DFT results

Within r2SCAN, ZrBaO3 (space group Pm-3m) (cubic perovskite, uniaxial tensile stress along [111], all other stress components zero) is found to have a distance between the Ba-O neighbours that the load stretches most (at 0% tensile strain) of 2.974 Å, a distance between the Ba-O neighbours that the load stretches most (at 1% tensile strain) of 2.991 Å, a distance between the Ba-O neighbours that the load stretches most (at 2.5% tensile strain) of 3.017 Å and a distance between the Ba-O neighbours that the load stretches most (at 5% tensile strain) of 3.062 Å.